Compound, Case, Method, Remark, ¹¹B Fermi contact term A_iso [MHz], ¹¹B anisotropic hyperfine constant b (A∥ = a + 2b) [MHz]
c-boron nitride, "chromium dopant on a boron site (Cr_B), charge -2, spin 5/2, about Td symmetry, nucleus: B with 4 N at 1.55 to 1.57 Å, 3.61 Å from the atom with the most spin, mean of 6 alike", HSE06, in a test radical the isotropic part was over 25% off the all-electron value, -0.11, 0.48